First-principles data

Task: estimate the v2-sregTM result for orthorhombic lead silicide (PbSi4) [Imm2].
Answer: calculated bandgap energy 0.00 eV

Task: estimate the PBEsol result for a (11-20) surface slab of intermetallic TiAgIn (thickness ~9 Å, Mg replacing the outermost Ag atoms).
Answer: E_vac − E_F 3.98 eV